MoTa5 (P4/mmm), (110) face, film thickness 4.6 Å by HISS -> electronic DOS in a window of about ±0.2 eV centered on the Fermi energy 0.986 states/eV per atom
CoPt7 (Fm-3m) by PBEsol+SOC -> magnetic moment per atom 0.4 μB/atom
ordered Sn0.5Ge0.5 (Cm), neutral Sn monovacancy (V_Sn) (next to 3 Ge and 1 Sn), cell size N_atoms = 36 by PBEsol (remark: doubtful: a label or description may not fit the structure that was computed) -> electronic DOS in a window of about ±0.4 eV centered on the Fermi energy 0.243 states/eV per atom
MgCu4Bi (F-43m), Mn substituting for Cu, 1 in 16 by r²SCAN+rVV10 (remark: doubtful) -> electronic DOS in a window of about ±0.4 eV centered on the Fermi energy 0.338 states/eV per atom
TaPt3Ni (C2/c), (001) surface, 8.9 Å film by HSE06 -> calculated band gap 0.0 eV
GePdPt (P4/nmm), (100) face, film thickness 7.7 Å by HSE06 -> work function φ 4.7 eV
IrO6RuSr (P312), neutral H in an interstitial position (H_i), cell size N_atoms = 27 by r²SCAN (remark: doubtful) -> maximum atomic displacement in the host lattice 0.226 Å
CaCu2Mg2 (I4/mmm), neutral Ca antisite on the Mg site (Ca_Mg), cell size N_atoms = 25 by HSE12s -> electronic DOS in a window of about ±0.4 eV centered on the Fermi energy 0.401 states/eV per atom
perovskite LaNO2Zr, P dopant on a N site (P_N), on 1 of 8 sublattice sites by r²SCAN -> substitutional energy 2.3 eV
MnPd6Sc (P4/mmm), Ti dopant on a Mn site (Ti_Mn), on 1 of 4 sublattice sites by r²SCAN -> electronic DOS in a window of about ±0.4 eV centered on the Fermi energy 0.710 states/eV per atom, near-E_F spin polarization -2.77 %, net spin magnetisation per cell 13.84 Bohr magnetons, max. atomic spin moment m_s 4.201 Bohr magnetons
Ag3AlAu4 (P4/mmm), neutral Al antisite on the Au site (Al_Au) (12-fold site), vs. pure elements, 32 atoms/cell by MS1 (remark: doubtful: it includes the strain energy of another functional's geometry) -> formation energy E_f -0.5 eV
GaLaRh (P63/mmc), neutral Rh monovacancy (V_Rh), vs. pure elements, 24 atoms/cell by r²SCAN -> formation energy E_f 1.9 eV
Co4NiPd3 (P-6m2) by PBEsol (remark: doubtful) -> magnetocrystalline anisotropy energy (MAE, easy axis positive) 0.116 meV per atom, E_MCA/V (easy axis positive) 1.528 MJ/m³
Ca4SSb2 (I-42d), Bi dopant on a Sb site (Bi_Sb), on 1 of 8 sublattice sites by HSE06 -> calculated largest energy gap near the Fermi level 1.596 eV, calculated energy gap between occupied and unoccupied states 1.596 eV
Ca2IrLa2 (P2/m), Ag dopant on an Ir site (Ag_Ir), on 1 of 6 sublattice sites by r²SCAN+SOC (remark: doubtful: it includes the strain energy of another functional's geometry) -> substitutional energy 1.9 eV
perovskite cesium calcium hydride (Pm-3m), neutral Ca monovacancy (V_Ca), cell size N_atoms = 40 by r²SCAN+D4 -> net spin magnetisation per cell 2 Bohr magnetons, max. atomic spin moment m_s 0.128 Bohr magnetons
BiCuF2S (Cmcm), (110) face, film thickness 11.0 Å by HSE06 -> calculated band gap 3.4 eV
ordered Sn0.25Ge0.75Se0.875Te0.125 (Pm), neutral Ge monovacancy (V_Ge) (site 5 of 6), cell size N_atoms = 32 by r²SCAN+rVV10 (remark: doubtful: the cells may differ in a second way, such as a distortion that only some of them made, so their differences needn't come from the stated change) -> average outward movement of the atoms coordinating the defect site 0.458 Å, maximum atomic displacement in the host lattice 1.281 Å
In6NiRh5 (P2/m), (001) face, film thickness 6.8 Å by HSE06 (remark: doubtful: it includes the strain energy of another functional's geometry) -> surface energy per unit area 1.2 J/m²
GaScY (Pnma), (001) face, film thickness 8.2 Å by LDA -> work function φ 3.1 eV
CaF4H2 (Fddd) by PBEsol -> enthalpy of formation -2.7 eV per atom
Fe8V4Y (I4/mmm) by PBEsol -> electronic DOS in a window of about ±0.4 eV centered on the Fermi energy 1.184 states/eV per atom, near-E_F spin polarization -4.67 %, max. atomic spin moment m_s 1.317 Bohr magnetons
AlGa2Sr (Pnma) by HSE06 (remark: doubtful: it includes the strain energy of another functional's geometry) -> enthalpy of formation -0.4 eV per atom
NpO2Se2Th (Imma) by TASK -> max. atomic spin moment m_s 3.306 Bohr magnetons
GaRu2W (P4/mmm), (110) face, film thickness 6.3 Å by r²SCAN+SOC -> surface energy per unit area 2.4 J/m²
CFeLa2Zn (P4/mmm) by MGGAC -> electronic DOS in a window of about ±0.4 eV centered on the Fermi energy 0.601 states/eV per atom
Bi3Se2Te2 (C2/m), (110) face, film thickness 8.3 Å by PBEsol -> surface energy per unit area 0.3 J/m²
Ge3Y5 (P63/mcm), Cr dopant on a Ge site (Cr_Ge), on 1 of 12 sublattice sites by HSE06 -> electronic DOS in a window of about ±0.4 eV centered on the Fermi energy 0.453 states/eV per atom, near-E_F spin polarization -5.48 %, max. atomic spin moment m_s 4.299 Bohr magnetons
AlNaSe2 (I-42d), (110) face, film thickness 11.7 Å by PBEsol -> ionization potential 5.6 eV
ordered Cd0.4Hg0.4Zn0.2S (Cm), (010) face, film thickness 8.1 Å by PBEsol -> EA 4.5 eV
IGZO (R3m) by r²SCAN -> lattice parameter along the a axis 3.319 Å, c-axis length 25.80 Å
BaSrFe2O6 (P4/mmm), neutral Sr vacancy, 40-atom cell by PBEsol (remark: doubtful: two programs disagree under PBEsol) -> net spin magnetisation per cell 27.61 Bohr magnetons